Calculated properties

[ωB97X-D3(BJ)] the gas-phase protolysis TiCpCl3 + HCOOH → Ti(HCOO)CpCl2 + HCl: activation entropy ΔS‡ at 298 K and 1 bar for the singlet pathway from isolated reactants = -195.1 J/(mol K), zero-point energy correction to the activation enthalpy from separated reactants (singlet pathway) = -6.7 kJ/mol